Calculated properties

We ran N12-SX on CsSbCl6 (space group R-3) (remark: doubtful) and found that its computed widest gap near the Fermi level is 3.413 eV.

When WSi2C3(100) (space group No. 119) (9.3 Å slab) is calculated with HSE06 (remark: doubtful), the work function is 5.1 eV.

We ran r2SCAN+D3(BJ) on substitutional scandium on the tantalum site in TaNbMo2C2 (space group No. 156) (1 out of 4) and found that its substitution energy is 0.0 eV.

We ran optPBE-vdW on the (001) surface of Ba2AuO4 (space group I4/mmm) (19.3 Å film) (remark: doubtful: it includes the strain energy of another functional's geometry) and found that its surface energy is 0.6 J/m2.

We ran LDA on RhIn4(001) (space group No. 123) (17.9 Å slab) and found that its work function is 4.2 eV.

When Hf2Nb2Zn(110) (space group No. 139) (9.4 Å slab) is calculated with vdW-DF-C09, the density of states within about 0.2 eV of the Fermi level is 1.005 states/eV per atom.

When a neutral missing silicon atom (next to 1 Ge, 2 Si and 1 Sn) in Si4GeSn3 (space group No. 35) (pure-element reservoirs, 32-atom supercell) is calculated with r2SCAN, the defect formation energy is 1.4 eV.

When Hf3Rh2PdAl3(10-10) (space group No. 189) (12.3 Å slab) is calculated with PET-OMat-S (machine-learned potential), the surface energy is 1.8 J/m2.

When MgHf2Zr (space group P4mm) is calculated with SCAN+rVV10 (remark: doubtful: it includes the strain energy of another functional's geometry), the energy of formation is 0.0 eV/atom.

We ran PBEsol on CaEuPBr (space group No. 10) and found that its volume is 26 Å³/atom.

When InGaSSe2 (space group No. 160) is calculated with rev-vdW-DF2, the energy of formation is -0.6 eV/atom.

We ran r2SCAN on BaAgBiS3(100) (space group No. 11) (8.2 Å slab) and found that its ionization energy is 5.0 eV.

We ran HISS on ZrTaSi(100) (space group No. 129) (3.8 Å slab) and found that its work function is 3.7 eV.

When Ca2Ir2Ga (space group No. 71) is calculated with TM, the density of states within about 0.2 eV of the Fermi level is 0.450 states/eV per atom.

We ran HSE06 on substitutional zinc on the magnesium site (10-fold site) in Mg4AuSn (space group No. 166) (1 out of 16) and found that its density of states within about 0.4 eV of the Fermi level is 0.320 states/eV per atom.

We ran MS-PBEl on C substituting for N (next to 1 Mo and 5 Ta) in Ta3MoN4 (space group P2/m) (1 in 16) and found that its density of states within about 0.4 eV of the Fermi level is 0.322 states/eV per atom.

When baryte-type caesium permanganate(001) (4.0 Å slab) is calculated with HSE06, the electron affinity is 4.5 eV.

We ran PET-OMat-S (machine-learned potential) on Rh2NiInC (space group No. 123) and found that its volume is 13 Å³/atom.

When the (100) surface of MnCo4Ni8 (space group C2/m) (3.9 Å film) is calculated with HSE06, the computed band gap is 0.0 eV.

We ran r2SCAN on CrIr3(0001) (space group No. 194) (6.4 Å slab) (remark: doubtful) and found that its density of states within about 0.2 eV of the Fermi level is 1.226 states/eV per atom, its spin polarisation near the Fermi level is 35.12 % and its largest spin moment on one atom is 3.085 μB.

We ran LDA on Hf substituting for Zr in Zr3Mo3N4 (space group R32) (1 in 12) and found that its density of states within about 0.4 eV of the Fermi level is 0.516 states/eV per atom.

When substitutional lutetium on the barium site in tetragonal barium metatitanate (space group No. 99) (1 out of 8) is calculated with PET-OMat-S (machine-learned potential), the substitution energy is -0.8 eV.

When a neutral lithium interstitial in RbLuO2 (space group No. 194) (cell size N_atoms = 32) is calculated with r2SCAN, the largest shift of a host atom is 0.459 Å.

When a neutral Sn-on-Pb antisite (site 1 of 2) in Pb3Sn3S4Se2 (space group P-1) (36-atom cell) is calculated with PBEsol, the computed gap between filled and empty levels is 0.000 eV.

We ran PET-MAD-S 1.6 (machine-learned potential) on the (101) surface of Sr2Ag (space group I4/mcm) (10.5 Å film) and found that its surface energy is 0.5 J/m2.

We ran PBEsol on RuPt2Al4(11-20) (space group No. 166) (10.5 Å slab) and found that its density of states within about 0.2 eV of the Fermi level is 0.446 states/eV per atom.

We ran HSE06 on substitutional zinc on the palladium site in PdNi2Sn (space group No. 123) (1 out of 8) (remark: doubtful: it includes the strain energy of another functional's geometry) and found that its substitution energy is 0.2 eV.

We ran PBEsol on Y3Cu4Ga4 (space group Immm) and found that its energy of formation is -0.5 eV/atom.

When InGa4As5 (space group No. 8) is calculated with PET-OMat-S (machine-learned potential), the shear modulus (Hill average) is 33.43 GPa, the Young's modulus (Hill average) is 83.98 GPa, the Poisson's ratio (Hill average) is 0.256, the Vickers hardness (empirical estimate) is 5.048 GPa, the longitudinal speed of sound in a polycrystal is 4.463 km/s and the transverse speed of sound in a polycrystal is 2.555 km/s.

We ran HISS on substitutional rhenium on the tin site in RhSn2 (space group No. 140) (1 out of 16) and found that its density of states within about 0.4 eV of the Fermi level is 0.337 states/eV per atom.

We ran MACE-MPA-0 (machine-learned potential) on BiSb3Se6(010) (space group No. 11) (8.0 Å slab) and found that its surface energy is 0.2 J/m2.

When CrB-type YGe(110) (7.9 Å slab) is calculated with r2SCAN, the density of states within about 0.2 eV of the Fermi level is 0.792 states/eV per atom.